Simulation summary

Rb6CaCl8 in R-3
functional: r2SCAN+rVV10
rubidium electric field gradient (V_zz): 1.79 ×10²¹ V/m²
EFG asymmetry (Rb): 0.70
abs(C_Q) for Rb: 5.78 MHz
highest pure quadrupole resonance frequency of rubidium: 3.12 MHz
calcium electric field gradient (V_zz): 0.126 ×10²¹ V/m²
EFG asymmetry (Ca): 0.00

barium gold aluminum silicide (Ba2Au4AlSi3) in P-4m2, no. 115
functional: r2SCAN
barium electric field gradient (V_zz): 3.54 ×10²¹ V/m²
EFG asymmetry (Ba): 0.69
abs(C_Q) for Ba: 20.2 MHz
highest pure quadrupole resonance frequency of barium: 10.9 MHz
aluminum electric field gradient (V_zz): -1.79 ×10²¹ V/m²
EFG asymmetry (Al): 0.00

Mg-Pd-Zn compound Mg8PdZn2 in C2/m, no. 12
functional: r2SCAN
palladium electric field gradient (V_zz): -2.17 ×10²¹ V/m²
EFG asymmetry (Pd): 0.87
abs(C_Q) for Pd: 34.7 MHz
highest pure quadrupole resonance frequency of palladium: 9.38 MHz
zinc electric field gradient (V_zz): 2.09 ×10²¹ V/m²
EFG asymmetry (Zn): 0.61

C18H13NO in C2/c
functional: r2SCAN+rVV10
oxygen electric field gradient (V_zz): 17.1 ×10²¹ V/m²
EFG asymmetry (O): 0.69
abs(C_Q) for O: 10.6 MHz
highest pure quadrupole resonance frequency of oxygen: 2.95 MHz
nitrogen electric field gradient (V_zz): -11.1 ×10²¹ V/m²
EFG asymmetry (N): 0.01

Ca-Mg-Rh compound Ca8Mg2Rh in C2/m, no. 12
functional: r2SCAN
magnesium electric field gradient (V_zz): -0.49 ×10²¹ V/m²
EFG asymmetry (Mg): 0.31
abs(C_Q) for Mg: 2.38 MHz
highest pure quadrupole resonance frequency of magnesium: 0.701 MHz
rhodium electric field gradient (V_zz): -9.03 ×10²¹ V/m²
EFG asymmetry (Rh): 0.11

RbK2BiBr6 in R3
functional: r2SCAN+rVV10
rubidium electric field gradient (V_zz): 1.65 ×10²¹ V/m²
EFG asymmetry (Rb): 0.00
abs(C_Q) for Rb: 5.34 MHz
highest pure quadrupole resonance frequency of rubidium: 2.67 MHz
bismuth electric field gradient (V_zz): -0.89 ×10²¹ V/m²
EFG asymmetry (Bi): 0.00

RbSnIO6 in P6_322, no. 182
functional: r2SCAN
iodine electric field gradient (V_zz): 2.77 ×10²¹ V/m²
EFG asymmetry (I): 0.00
abs(C_Q) for I: 46.1 MHz
highest pure quadrupole resonance frequency of iodine: 13.8 MHz
oxygen electric field gradient (V_zz): 13.9 ×10²¹ V/m²
EFG asymmetry (O): 0.52

Ag2PdF6 in P42/mnm
functional: r2SCAN
silver electric field gradient (V_zz): -0.156 ×10²¹ V/m²
EFG asymmetry (Ag): 0.50

lithium manganese uranium selenide (Li2MnUSe4) in P2/m, no. 10
functional: r2SCAN
manganese electric field gradient (V_zz): 0.69 ×10²¹ V/m²
EFG asymmetry (Mn): 0.81
abs(C_Q) for Mn: 5.49 MHz
highest pure quadrupole resonance frequency of manganese: 1.50 MHz

Ra2GdSbO6 in Fm-3m, no. 225
functional: r2SCAN
radium electric field gradient (V_zz): 0.00 ×10²¹ V/m²
gadolinium electric field gradient (V_zz): 0.00 ×10²¹ V/m²
antimony electric field gradient (V_zz): 0.00 ×10²¹ V/m²
oxygen electric field gradient (V_zz): 7.16 ×10²¹ V/m²
EFG asymmetry (O): 0.00
abs(C_Q) for O: 4.43 MHz

C4H10Cl4NbS2 in P21
functional: r2SCAN+rVV10
niobium electric field gradient (V_zz): 8.75 ×10²¹ V/m²
EFG asymmetry (Nb): 0.09
abs(C_Q) for Nb: 67.7 MHz
highest pure quadrupole resonance frequency of niobium: 11.3 MHz

Ni-Cu-Zn compound Ni4CuZn in Cmmm, no. 65
functional: r2SCAN
copper electric field gradient (V_zz): -1.96 ×10²¹ V/m²
EFG asymmetry (Cu): 0.09
abs(C_Q) for Cu: 10.4 MHz
highest pure quadrupole resonance frequency of copper: 5.23 MHz
zinc electric field gradient (V_zz): -0.85 ×10²¹ V/m²
EFG asymmetry (Zn): 0.26

Mg-Pd-Ga compound Mg5Pd2Ga5 in C2/m, no. 12
functional: r2SCAN
palladium electric field gradient (V_zz): 3.11 ×10²¹ V/m²
EFG asymmetry (Pd): 0.17
abs(C_Q) for Pd: 49.6 MHz
highest pure quadrupole resonance frequency of palladium: 14.8 MHz

Ba6RhPt2 in Pnnm
functional: r2SCAN
rhodium electric field gradient (V_zz): 2.04 ×10²¹ V/m²
EFG asymmetry (Rh): 0.05

Ti4Ni2Pd3 in C2/m
functional: r2SCAN
nickel electric field gradient (V_zz): -2.44 ×10²¹ V/m²
EFG asymmetry (Ni): 0.80
abs(C_Q) for Ni: 9.55 MHz
highest pure quadrupole resonance frequency of nickel: 5.27 MHz

potassium strontium osmium oxide (K2SrOsO6) in I4/m, no. 87
functional: r2SCAN
potassium electric field gradient (V_zz): -0.75 ×10²¹ V/m²
EFG asymmetry (K): 0.00
abs(C_Q) for K: 1.10 MHz
highest pure quadrupole resonance frequency of potassium: 0.549 MHz
strontium electric field gradient (V_zz): 0.117 ×10²¹ V/m²
EFG asymmetry (Sr): 0.00